Calculated properties

formula; symmetry; system; method; remark; result
α-cristobalite SiO2(101) with 4.9 single silanols per nm²; -; "reaction O-ZrCl3* + H2O → O-ZrCl2(OH)* + HCl (co-reactant's ligand exchange; following O-H* + ZrCl4 → O-ZrCl3* + HCl; the grafted Zr is bonded to one O and one OH of the surface), 1.63 nm² cell"; transition-state theory on RPBE//r2SCAN+rVV10; "r2SCAN+rVV10 missed its lab check on barriers; the products lie above the transition state"; lg(k/s⁻¹), adsorbed state → TS, at 400 °C 8.3
loss of one H atom from adsorbed CH2C(OH)CHCO to the Rh(111) surface, leaving CH2C(O)CHCO* and H*; -; -; harmonic transition-state theory on rev-vdW-DF2; this method missed its lab check on barriers; "decadic logarithm of the forward rate coefficient in s⁻¹ at 200 °C 8.3; decadic logarithm of the forward rate coefficient in s⁻¹ at 300 °C 9.1; decadic logarithm of the forward rate coefficient in s⁻¹ at 400 °C 9.7; log₁₀(k_−1/s⁻¹), reverse step, per site with θ = 1 for each reacting adsorbate, T = 300 °C 6.3; base-10 logarithm of the reactive sticking coefficient at 300 °C 0.0"
bare monoclinic-phase HfO2 (-111) substrate; -; C atom (bonded to 2 C and N) of intact adsorbed aniline, areal coverage of 0.76 per square nanometer; HSE06 ΔSCF on r2SCAN+rVV10 geometries; not checked against measurements; ΔBE(C 1s) vs. C bonded to N and 2 C in C6H5NH2(g) -0.04 eV
Ag5 Sr1; No. 191; (10-11) surface orientation, in-plane transport direction orthogonal to [-12-10], no grain boundaries, purely diffuse surface scattering; r2SCAN + a Boltzmann size-effect model; "not checked against measurements; its bulk resistivity comes from a calculation that missed its lab check"; "thin-film resistivity at 295 K and 5 nm thickness 23.8 micro-ohm cm; thin-film resistivity at 295 K and 10 nm thickness 15.8 micro-ohm cm; thin-film resistivity at 295 K and 20 nm thickness 11.5 micro-ohm cm"
Al2 Au1; No. 225; Al-on-Au antisite; RPBE + dilute-defect thermodynamics; not checked against measurements; effective defect formation energy in the stoichiometric compound at low temperature 1.15 eV
Al7 In1 N8; No. 8; N-site O, ordered alloy, 4b site with 3 Al and 1 In nearest neighbors at an average distance of 1.92 Å; DD-RSH-CAM; -; "nearest-neighbor O-Al distance (charge state 0) 1.83 angstrom; oxygen displacement from the lattice site in the 0 charge state 0.28 angstrom; nearest-neighbor O-Al distance (charge state -1) 1.75 angstrom; oxygen displacement from the lattice site in the -1 charge state 0.55 angstrom"
monoclinic (P21/c) ZrO2; -; clamped to the polar phase's (101) plane at +2% biaxial strain, in its own lowest orientation; r2SCAN+rVV10; -; "crystallographic density 6.166 g/cc; ω_eff of the polar phonons 353 cm⁻¹"
amorphous InGaZnO4; -; "O atom (bonded to 2 In, 1 Ga and 1 Zn; 2.58 Å from the defect) at an O vacancy holding one H (charge +1; as H on metal; the missing O was bonded to 2 In and 2 Zn; nearest metals In at 2.0 Å, Zn at 2.2 Å, Zn at 2.2 Å, In at 2.6 Å and Zn at 3.2 Å)"; DFT-r2SCAN; "not checked against measurements; a learned potential made the glass; without the cell's charged background, about 0.2 eV higher per unit of positive charge; with the core hole its sign may differ"; "ΔEB(O 1s, initial state) with respect to the pristine-film O average 0.67 eV; initial-state ΔBE(O 1s) vs. the same atom without the defect 0.34 eV"
dissociation of GeF3I into GeF3 and I in the gas phase; -; -; CCSD(T)//ωB97X-D3(BJ); not checked against measurements; bond dissociation energy at 0 K 2.78 eV
(111) face of silicon whose topmost atoms each carry a single fluorine atom; -; Cl atom (bonded to Si of the surface) of reacted HfCl4 (split into Cl3FHf (with F from the slab, on F) and Cl (on Si)), areal coverage of 0.87 per square nanometer; r2SCAN+rVV10; "an idealized termination; other products may be lower"; "Cl–Si(surf) bond length 2.08 angstrom; vertical position with respect to the top non-H surface atom prior to adsorption 0.5 angstrom"
gaseous BClI2; -; name: chlorodiiodoborane; ωB97M-V without VV10//ωB97X-D3(BJ); -; dipole moment μ 0.09 D
an isolated pair of neutral Zn and Sb atoms; -; lowest electronic state found, classical scattering by the repulsive part of the potential, by centre-of-mass energy; scalar-relativistic LDA; not checked against measurements; "momentum-transfer cross section at 100 eV 4.39 Å²; momentum-transfer cross section at 300 eV 2.84 Å²; momentum-transfer cross section at 1000 eV 1.57 Å²; momentum-transfer cross section at 3000 eV 0.830 Å²"
amorphous In-Ga-Zn oxide (In:Ga:Zn = 1:2:1); -; "O atom (neighbours Ga at 1.86 Å (which has 3 O), Ga at 1.99 Å (6 O), In at 2.11 Å (6 O), In at 2.57 Å (5 O); 2.87 Å from the defect) at an O vacancy holding one H (charge 0; as H on metal; the missing O was bonded to 2 Ga and 1 Zn; nearest metals Ga at 1.6 Å, Zn at 2.1 Å, Ga at 2.3 Å, Ga at 3.1 Å and Zn at 3.1 Å)"; LAK on r2SCAN geometries; "not checked against measurements; a learned potential made the glass; this form is never the stable one in HSE06"; "isotropic ¹⁷O hyperfine constant a_iso -41.8 MHz; smallest-magnitude ¹⁷O A-tensor principal component -30.2 MHz; intermediate-magnitude ¹⁷O A-tensor principal component -30.8 MHz; principal ¹⁷O HFCC (largest in magnitude) -64.4 MHz"
amorphous Ga-Zn oxide (Ga:Zn = 1:5); -; "O atom (bonded to 4 Zn; 2.84 Å from the defect) at interstitial H (charge +1; as a hydroxyl; nearest metals Zn at 2.3 Å, Zn at 2.4 Å, Zn at 2.5 Å, Zn at 2.7 Å and Zn at 3.0 Å)"; HSE06 on r2SCAN geometries; "such values missed their lab check; a learned potential made the glass"; ¹⁷O NMR quadrupolar coupling parameter C_Q -2.52 MHz
W; No. 229; freestanding 0.6-nm-diameter nanowire oriented along the [110] direction, temperature 300 K, axial current flow, 8 atoms in the 1D unit cell; RPBE on rescaled r2SCAN geometries; not checked against measurements; "ballistic conductance 3.83 G₀; Sharvin conductance per unit area 1.03 ×10¹⁵ S/m²; per-area ballistic conductance ratio (G/A)/(G/A)_bulk 1.25; conductivity relative to bulk at the same constant relaxation time 0.379; ratio of majority-spin to total ballistic conductance 60 %"
pre-reaction complex of the gas-phase ligand exchange TaCl5 + Al(C2H5)3 → Ta(C2H5)Cl4 + Al(C2H5)2Cl; -; spin-zero state; ωB97X-D3(BJ); -; "S − S(separated reactants) at 298 K and 1 bar -183.4 J/(mol K); Ta–H bond length for the shorter additional bond between the two reactants 2.26 angstrom; Ta-H Mayer bond index for the shorter of the additional bonds between the reactant fragments 0.13; r(Ta-H) for the longer additional inter-reactant bond 2.27 angstrom; MBO(Ta–H) for the longer additional inter-reactant bond 0.13; net Hirshfeld charge on the first reactant moiety 0.09 e"
bulk Mo; Im-3m; etch reaction Mo(s) + 3 Hhfac(g) → Mo(hfac)3(g) + 1.5 H2(g); rev-vdW-DF2//r2SCAN+rVV10; only r2SCAN+rVV10 has a lab check's verdict; overall reaction energy, normalised to the number of atoms removed -0.81 eV
aqueous cleavage of the Si-Si bond of Si(SiH3)(PH2)(OH)-SiH3 (a cluster model of silicon with phosphorus) by HF; -; 3 additional explicit waters, etchant concentration 1 mol/L, associative mechanism, alternative to the lowest-energy path located; ωB97M-V/SMD//B3LYP-D4; this method missed its lab check; Δ‡G at 25 °C (greatest increase from the reactants or any preceding local minimum) 97.3 kJ/mol
the aqueous cleavage of the Si-O bond of Si(OSiH3)F2-OSiH3 (a cluster model of SiO2) by NH3; -; 3 further explicit waters, etchant at 1 mol/L, associative path; ωB97M-V/C-PCM//B3LYP-D4; this method missed its lab check; "ΔG(INT3, adduct) vs. separated reactants at 25 °C 46.2 kJ/mol; ΔG(TS4) vs. separated reactants (Si–O cleavage, 25 °C) 50.6 kJ/mol; Gibbs free energy of the product complex relative to the separated reactants at 25 °C 28.8 kJ/mol"
the reactant complex of the gas-phase reaction HF + Si(OCH3)(OSiH3)3 → CH3OH + SiF(OSiH3)3; -; "singlet; second reactant: a molecular model of a methoxy group; surface modeled: silica"; PBE0-D3(BJ)//ωB97X-D3(BJ); not checked against measurements; relative enthalpy ΔH at 298 K (isolated reactants taken as zero) -35.2 kJ/mol
a-Si3N4 with an areal density of 4.3 per nm² for NH2 and 4.3 per nm² for NH; -; "reaction [C6H4N3]* + Mo(CO)6 → [C6H4N3]Mo(CO)5* + CO at a full inhibitor layer of benzotriazole (bound by benzotriazole + NH2* → C6H4N3* + NH3; 3.4 per nm²), less one molecule per cell,, 1.16 nm² supercell, gas pressure 10 Pa"; transition-state theory on HSE06-D3(BJ)//r2SCAN+rVV10; "not checked against measurements; an unconfirmed saddle; its edge-sharing tetrahedra may be unusually reactive; one patch of a glass that a learned potential made; the separated products may be too high; the slab has a lower form; with estimated vibrations"; "log10 of the net rate per site in s⁻¹ at 150 °C, ignoring competing reactions -7.9; log10 of the net rate per site in s⁻¹ at 250 °C, ignoring competing reactions -6.4; log10 of the net rate per site in s⁻¹ at 350 °C, ignoring competing reactions -5.3"
a-In–Ga–Zn–O with cation ratio In:Ga:Zn = 5:1:3; -; "O atom (bonded to 3 In; 3.97 Å from the defect) at interstitial H (charge +1; as a hydroxyl; nearest metals Zn at 2.4 Å, In at 2.6 Å, Ga at 2.6 Å, In at 2.8 Å and In at 3.1 Å)"; LAK on r2SCAN geometries; "such values missed their lab check; a learned potential made the glass"; ¹⁷O NMR quadrupolar coupling parameter C_Q 4.45 MHz
loss of CO from RhF(CO)3 to give RhF(CO)2 in the gas phase; -; -; CCSD(T)//ωB97X-D3(BJ); not checked against measurements; bond dissociation energy at 0 K 1.24 eV
antipolar orthorhombic (Pbca) Hf0.5Zr0.5O2 doped with 6.25 cat.% Ti; -; epitaxial constraint: polar phase (111), biaxial strain +1%, orientation of lowest energy for this phase, 1 SQS, Hf15Zr15Ti2O64; r2SCAN+rVV10; -; "O effective coordination number 3.4; d_mean(O), bond length 2.139 angstrom"